Calculated properties

Within DFT (PBE), hcp iron [P6₃/mmc] (uniaxial strain ε = -3% along [11-20]) (remark: doubtful) is found to have a lowest ω_opt(Γ) (< 0 if imaginary) of 234.2 cm⁻¹.

WMo5N6 [C2/m] was studied in PET-OMAD-S (machine-learned potential), where its lowest ω_opt(Γ) (< 0 if imaginary) equals 124.2 cm⁻¹.